According to PBE, TiNbCo<sub>6</sub> [#123] has a cell volume per atom of 12 Å³/atom.
According to GFN1-xTB (tight binding), ordered Ge<sub>0.3</sub>Si<sub>0.7</sub> [#8] (biaxially strained by +2% in the (100) plane) has a cell volume per atom of 23 Å³/atom.
At the PBEsol level, K<sub>2</sub>LaAlTe<sub>4</sub> [#12] shows a cell volume per atom of 34 Å³/atom.
At the r2SCAN level, Pb3ZrTi2O9 [Pmm2] shows a cell volume per atom of 14 Å³/atom.